DFT results

## Au2TiAl (space group Fm-3m, cubic), r2SCAN lattice parameters and atomic positions
PBEsol results
remark: the lattice has imaginary phonons at 295 K in one or more functionals
product of bulk resistivity and electron mean free path, ρ₀λ, for constant mean free path: 12.4 ×10⁻¹⁶ Ω m²

## dried non-crystalline SiO2 with strained, surface-exposed Si and free OH at an areal density of 1.4 nm⁻², O atom (bonded to H and C, and to Si of the surface) of intact adsorbed EtOH, adsorbed at a surface density of 0.69 × 10¹⁴ per cm²
HSE06 ΔSCF on r²SCAN+rVV10 geometries results
remark: not checked against measurements; one small patch, and a learned potential made the glass; the surface is metastable, as it has a lower form
core-level O 1s binding-energy shift (relative to O bonded to H and C in gaseous EtOH): 2.45 eV

## amorphous InGaZnO4, Ga atom (neighbours O at 1.81, 1.85 and 1.88 Å; H at 1.60 Å; nearest metal Ga at 2.90 Å; 1.6 Å from the defect) at an O vacancy holding one H (charge +1; as H on metal; the missing O was bonded to 1 In, 2 Ga and 1 Zn; nearest metals Ga at 1.8 Å, Zn at 2.1 Å, In at 2.3 Å, Ga at 2.3 Å and Ga at 3.4 Å)
HSE06 ΔSCF on r²SCAN geometries results
remark: not checked against measurements; a learned potential made the glass; without the cell's charged background, about 0.2 eV higher per unit of positive charge
Ga 2p binding energy relative to the average for gallium in the defect-free film: -0.18 eV

## amorphous Ga-Zn oxide (Ga:Zn = 1:5), O atom (bonded to 1 Ga and 2 Zn; 2.16 Å from the defect) at interstitial H (charge +1; as a hydroxyl; nearest metals Zn at 2.4 Å, Zn at 2.5 Å, Zn at 2.5 Å, Zn at 2.6 Å and Zn at 2.6 Å)
r2SCAN results
remark: not checked against measurements; a learned potential made the glass; without the cell's charged background, about 0.2 eV higher per unit of positive charge; with the core hole its sign may differ
initial-state O 1s core-level binding energy shift relative to the O average in the defect-free film: -0.23 eV
initial-state oxygen 1s core-electron binding energy minus that of the same atom without the defect: 0.26 eV

## pyridine adsorbed on hydroxylated anatase TiO2(001), with 4.7 terminal OH per nm², non-dissociative adsorption, θ = 0.78 nm⁻²
HSE06-D3//r²SCAN+rVV10 results
remark: not checked against measurements; the real surface's reconstruction is left out
adsorption energy E_ads (negative = exothermic): -1.08 eV

## Pt5AgSi (space group P4/mmm), r2SCAN structure
PBEsol + Boltzmann transport with a constant relaxation time results
remark: the same calculation in r2SCAN missed its lab check on Hall coefficients for a constant mean free path; the mean Hall coefficient's sign depends on the scattering that is assumed; may not be converged
ordinary RH at 295 K (H ∥ a, low-field limit, negative if electron-like): -0.385 ×10⁻¹⁰ m³/C
initial slope dρ_H/dB of the ordinary Hall resistivity at 295 K for B ∥ c (negative if electron-like): -1.14 ×10⁻¹⁰ m³/C
orientationally averaged weak-field ordinary Hall coefficient at 295 K: -0.636 ×10⁻¹⁰ m³/C

## molybdenum acetylacetonate complex Mo(acac)3 adsorbed on Mo(110), acac: acetylacetonate
RPBE//rev-vdW-DF2 results
remark: the same calculation in rev-vdW-DF2 missed its lab check on binding energies
G_ads (harmonic), 10 Pa, 200 °C: -0.21 eV
G_ads (harmonic), 10 Pa, 300 °C: 0.20 eV
G_ads (harmonic), 10 Pa, 400 °C: 0.61 eV

## alpha-alumina (space group R-3c, rhombohedral), osmium substituting for aluminum, total magnetic moment 1 μB for q = -2 and 0 μB for q = -3
HSE06 results
remark: one charge is never the lowest (negative U); one vibration describes it poorly; such values missed their lab check
electron–phonon coupling strength (Huang–Rhys factor) in charge state -2, from the geometry of charge state -3: 64
energy of the effective phonon mode at charge -2, 1D configuration coordinate for the -2/-3 transition: 38 meV
energy of the effective phonon mode at charge -3, 1D configuration coordinate for the -2/-3 transition: 47 meV

## one Sc atom on a perfect, vacancy-free 1T-ZrS2 ML sheet (freestanding)
RPBE on r²SCAN+rVV10 geometries results
remark: the same calculation in r2SCAN+rVV10 missed its lab check; may not be converged
binding energy at the most stable site, relative to the free atom (positive = bound): 4.41 eV
penetration transition-state energy vs. free atom: -1.88 eV

## H3O⁺-promoted Si–N hydrolysis of the hydrogen-rich nitride or polysilazane cluster model SiH2(NH2)-NHSiH3 in water, 3 additional explicit H₂O, etchant at 1 mol L⁻¹, associative reaction path
LC-ωPBE-D3(BJ)/SMD//B3LYP-D4 results
remark: this method missed its lab check
reactant-complex free energy at 25 °C, referenced to the free reactants: -7.9 kJ mol⁻¹
free energy of intermediate 1 (adduct) at 25 °C with respect to the separated reactants: -21.7 kJ mol⁻¹
G(INT2, adduct) − G(separated reactants) at 25 °C: -9.5 kJ mol⁻¹
G_rel of the 3rd TS (H transfer, T = 25 °C, zero at separated reactants): -3.8 kJ mol⁻¹
Gibbs free energy of the third intermediate (adduct) relative to the separated reactants at 25 °C: -49.4 kJ mol⁻¹
G(product complex) − G(separated reactants) at 25 °C: -60.0 kJ mol⁻¹

## bare monoclinic HfO2(-111), reaction Hf(NMe2)4 → Hf(NMe2)3* + NMe2* (dissociative adsorption), 1.31 nm² cell
RPBE//r²SCAN+rVV10 results
remark: r2SCAN+rVV10 missed its lab check on barriers; a higher saddle may lie on the way; other bonds change too; the saddle covers only a later part of the step
Ea (relative to the adsorbed state): 0.92 eV
ΔETS with reactants at infinite separation as reference: 0.86 eV
activation energy of the reverse reaction: 0.45 eV

## oxygen vacancy (V_O) close to the interface between amorphous HfO2 and amorphous SiO2 (model 2), 1.2 Å into the amorphous SiO2 from interface 1, total charge 0, reaction: Si-Si + a free H atom → Si• + H-Si, or a bridge of H
RPBE results
remark: one path at one site in one model; not checked against measurements
energy of the initial state relative to the neutral site alone and a free H atom: 0.10 eV
energy of the transition state relative to the neutral site alone and a free H atom: 0.25 eV
energy of the final state relative to the neutral site alone and a free H atom: -0.41 eV

## cubic indium oxide, molybdenum substituting for indium, In site with O coordination number 6 and average bond distance 2.19 Å, supercell moment 1 μB for charge +2, 2 μB for charge +1, metastable atomic arrangement for charge +2
r2SCAN results
remark: from an extrapolated curve; such barriers missed their lab check, and real ones can be far lower
classical barrier to electron trapping by the defect in charge state +2, from configuration-coordinate curves: 0.14 eV
activation barrier for capture of an electron at charge +2, Marcus model: 0.14 eV

## N adsorbed on free-standing single-layer InSe
r²SCAN+rVV10 results
remark: the same atoms are lower as another defect; not checked against measurements
formation energy of the neutral defect relative to gas-phase N2: 3.67 eV

## polar Pca2₁ HfO2 with cation-site fractions of 6.25% La and 6.25% Ta, stress-free, one SQS (Hf28La2Ta2O64), homogeneous switching, polar layers become spacers and spacers become polar
LDA results
remark: not checked against measurements; the band's highest image may be no saddle; another path to the same state is lower
ferroelectric switching barrier: 111.8 meV per formula unit

## initially bare MgO(100), after replacing 2.8 O per nm² by 2 Br each, reaction O(surface) + Br2(g) → 2 Br(surface) + 1/2 O2(g), 1.41 nm² surface cell
HSE06//r²SCAN+rVV10 results
remark: not checked against measurements; a rebuilt layer, which a real surface needn't reach
cumulative average reaction energy up to this coverage, starting from zero: 0.63 eV

## amorphous oxide with a metal composition of In:Ga:Zn = 1:2:1, Ga atom (bonded to 4 O; 3.58 Å from the defect) at an O vacancy (charge +2; the missing O was bonded to 1 In, 2 Ga and 1 Zn; nearest metals Ga at 2.4 Å, Zn at 2.5 Å, In at 2.5 Å, Ga at 2.8 Å and Ga at 3.6 Å)
r2SCAN results
remark: not checked against measurements; a learned potential made the glass; without the cell's charged background, about 0.2 eV higher per unit of positive charge; with the core hole its sign may differ
initial-state Ga 1s core-level binding energy shift relative to the Ga average in the defect-free film: -0.08 eV
initial-state gallium 1s core-electron binding energy minus that of the same atom without the defect: 0.03 eV

## β-Si3N4(0001) surface with 6.0 NH2 and 6.0 NH groups per nm², Si atom (in ClH7HfN3Si; bonded to 2 H, 2 N and Cl) of the adsorbed product of the step Hf-N-H* + SiH2Cl2 → Hf-N-SiH2Cl* + HCl (earlier: HfCl4 binds at N-H and loses Cl as HCl, then NH3 replaces the grafted group's Cl with NH2, releasing HCl (three times)), adsorbed at a surface density of 0.67 × 10¹⁴ per cm²
r²SCAN on r²SCAN+rVV10 geometries results
remark: the product may have lower forms
Bader charge on Si in the ground state: 2.82 e
net Bader charge of the core-ionized silicon atom, core-hole charge included: 2.25 e
Bader electrons gained by the adsorbate upon core-hole creation (overestimates the charge transfer): 0.16

## the gas-phase dissociative ionization e⁻ + Rh(EtCp)(cod) → Rh(cod)⁺ + EtCp + 2 e⁻, cod: 1,5-cyclooctadiene
ωB97M-V//ωB97X-D3(BJ) results
remark: not checked against measurements
thermodynamic threshold energy at 0 K: 9.90 eV

## gaseous SnH2Ph⁻, singlet, anion of: dihydrido(phenyl)tin
ωB97X-D3(BJ) results
Hirshfeld charge of the tin atom: -0.20 e
Hirshfeld charge of each terminal hydrogen attached directly to the central tin: -0.18 e
Hirshfeld charge on the phenyl ligand: -0.44 e

## Si0.5Ge0.5(100)-(2×1) slab whose dimer atoms each carry one H, C atom (in C2H6Al; bonded to 3 H and Al; one of 2 alike) of reacted AlMe3 (split into C2H6Al (on Ge) and CH3 (on Si)), adsorbed at a surface density of 0.82 × 10¹⁴ per cm²
r²SCAN+rVV10 results
remark: one random arrangement of the alloy; other products may be lower
shortest C-H bond distance: 1.09 Å
d_max(C–H): 1.10 Å
d(C–Al): 1.95 Å
z coordinate relative to the highest non-hydrogen atom of the slab without adsorbate: 3.1 Å

## Si(111) surface with every top-layer Si atom singly H-terminated, reaction Si-H* + Hf(NEtMe)4 → Si-Hf(NEtMe)3* + HNEtMe (ligand exchange on a hydrogen-ended surface), 1.15 nm² surface cell
HSE06-D3(BJ)//r²SCAN+rVV10 results
remark: not checked against measurements
energetic span δE, max(Ej − Ei) with state j after state i, desorption included: 0.62 eV

## a-In-Zn-O (cation ratio In:Zn = 1:2), O atom (neighbours In at 2.06 Å (which has 3 O), In at 2.19 Å (6 O), In at 2.20 Å (6 O); 1.71 Å from the defect) at an O vacancy holding two H (charge 0; as two H on metals; the missing O was bonded to 4 In; nearest metals In at 2.3 Å, In at 2.6 Å, In at 2.6 Å, In at 2.8 Å and Zn at 3.0 Å)
r²SCAN ΔSCF results
remark: not checked against measurements; a learned potential made the glass
O 1s binding energy relative to the average for oxygen in the defect-free film: -0.50 eV

## reaction in which HF cleaves the B–O bond of the borosilicate glass model fragment B(OH)2-OSi(OH)3 in an aqueous medium, 3 additional explicit H₂O, etchant at 1 mol L⁻¹, associative reaction path
B3LYP-D4/C-PCM results
remark: this method missed its lab check
ΔG(lower → upper point) at T = 25 °C using the barrier-determining pair from ωB97M-V: 39.1 kJ mol⁻¹

## near-interfacial O_i defect in an a-HfO2/a-In3GaZn2O8 stack, 1.8 Å into the amorphous In3GaZn2O8 from interface 1, bonded to 1 Hf + 1 In + 1 O at charge +2, bonded to 2 Hf + 1 Zn at charge -2
r2SCAN results
remark: one site in one model; the glass itself may hold the carrier; its depth differs with its charge; the same calculation in HSE06 missed its lab check
0/-2 CTL referenced to the VBM of amorphous In3GaZn2O8: 0.63 eV

## aqueous cleavage of the Si-O bond of Si(OH)2-O in the ring Si(OH)2O(Si(OH)2O) (a cluster model of strained SiO2) by OH⁻, 3 additional explicit H₂O, etchant at 1 mol L⁻¹, associative reaction path
DLPNO-CCSD(T)/CBS//B3LYP-D4 plus ωB97M-V/SMD solvation results
remark: this method missed its lab check
reactant-complex free energy at 25 °C, referenced to the free reactants: -38.8 kJ mol⁻¹
relative Gibbs free energy of TS1 (Si-O bond forming and 2 H transfers, 25 °C, separated reactants set to zero): 10.3 kJ mol⁻¹
G_rel of the intermediate (adduct, 25 °C, separated reactants as reference): -63.0 kJ mol⁻¹
ΔG_TS2 relative to the free reactants (Si-O breaking, T = 25 °C): -59.4 kJ mol⁻¹
G(product complex) − G(separated reactants) at 25 °C: -113.1 kJ mol⁻¹

## isolated system of one neutral gold atom and one neutral bismuth atom, lowest-lying state found, unrestricted orbitals
scalar-relativistic Hartree-Fock results
remark: unlike r2SCAN's
number of excess majority-spin electrons at a distance of 0.6 Å: 4

## gaseous RhF5, name: rhodium pentafluoride
ωB97M-V//ωB97X-D3(BJ) results
remark: not checked against measurements; unsure, as CCSD(T) disagrees
vertical ionization energy: 13.20 eV

## the reaction Al(acac)(CH3)* → Al(acac)* + CH3* on Al-terminated θ-CuAl2(001), acac: acetylacetonate
RPBE//rev-vdW-DF2 results
forward activation barrier from the adsorbed reactant: 1.11 eV

## loss of one H atom from adsorbed CH2NH to the Co/Si-terminated CoSi(100) surface, leaving CH2N* and H*
optB88-vdW//rev-vdW-DF2 results
remark: the same calculation in rev-vdW-DF2 missed its lab check
forward activation barrier from the adsorbed reactant: 1.44 eV
transition-state energy referenced to the vapour-phase reactant: -0.47 eV

## a-Si:H (10% H, H12Si108 cell), reaction Si-Si + NH3 → Si-NH2 + H-Si of one molecule with one Si-Si bond, at one representative 2.33 Å bond, attacked Si coordinated to 4 Si, leaving Si coordinated to 4 Si at 98°, 99° and 102° to that bond
r²SCAN on r²SCAN+rVV10 geometries results
remark: barely checked against measurements; a learned potential made the glass; other bonds change too; some cells of the glass have a lower form; probably about 0.2 eV too low, to judge by coupled cluster on molecules
relative TS energy ΔETS (w.r.t. the gas-phase reactant and guest-free glass): 5.03 eV

## monoclinic ZrO2 (space group P21/c), C on O's site, charge +1, spin 1/2, on the O site with 3 Zr at a mean 2.09 Å, about C1 symmetry, nucleus: C with 1 O at 1.38 Å and 3 Zr at 2.28 to 2.50 Å, part of the defect and with the most spin
HSE06 results
remark: this charge is never the stable one
smallest-magnitude principal value of the ¹³C hyperfine tensor: 3.85 MHz
middle principal component of the carbon-13 HFC tensor (ordered by magnitude): -5.06 MHz
largest-magnitude principal value of the ¹³C hyperfine tensor: 173 MHz
core polarisation term of the ¹³C isotropic HFCC: -67.9 MHz